Computed values

B at the Σ19 (116)[1-10] symmetric tilt grain boundary in bcc Mo, area per solute atom of 0.61 nm²
functional: DFT-PBEsol
remark: the same calculation in r2SCAN missed its lab check
minimum segregation energy over all sites, relative to an interstitial site in bulk Mo (negative if bound): -3.40 eV

interfacial H in the Mo(110)/SiO2(0001) coincidence interface (crystalline SiO2, α-quartz structure, O-terminated), substitutional solute on the Mo sublattice at 1.4 Å from the interfacial plane, 1.19 nm² per solute, 17:6 supercell matching, rotation 4.7°, in-plane strain in SiO2 of -0.9% and -4.3%
functional: DFT-r2SCAN
remark: not checked against measurements; an idealized interface, with no sites tried inside the SiO2; the partner has distorted; the solute relaxes over 1 Å off that site
ΔE_seg from a bulk Mo interstitial site (negative = attractive): -0.43 eV

carbon at the coincidence-lattice interface of molybdenum (110) with the aluminum-terminated (0001) face of α-phase Al2O3, A = 0.77 nm² per solute, coincidence lattice of 11:4 surface meshes, azimuthal rotation 7.1°, Al2O3 strained by 2.4% and -3.9%
functional: RPBE
remark: not checked against measurements; an idealized interface, with no sites tried inside the Al2O3; the cell's two interfaces act on each other across the thin layer
minimum segregation energy over all sites, relative to an interstitial site in bulk Mo (negative if bound): -1.64 eV

oxygen at the coincidence-lattice interface between the (001) faces of Mo and TiN, substitutional solute on the Mo sublattice at 1.2 Å from the interfacial plane, 0.79 nm² per solute, 8:9 supercell matching, rotation 45°, in-plane strain in TiN of -0.7% and -0.7%
functional: DFT-r2SCAN
remark: not checked against measurements; an idealized interface, with no sites tried inside the TiN; the solute relaxes over 1 Å off that site
ΔE_seg from a bulk Mo interstitial site (negative = attractive): -2.67 eV

O at the coincidence interface of Mo(110) with Ta-terminated WC-type TaN(0001), one solute atom per 1.05 nm², matched at 15:14 surface cells, rotated by 0.4°, TaN strained by 1.4% and -0.7%
functional: DFT-PBEsol
remark: not checked against measurements; an idealized interface, with no sites tried inside the TaN
minimum segregation energy over all sites, relative to an interstitial site in bulk Mo (negative if bound): -2.42 eV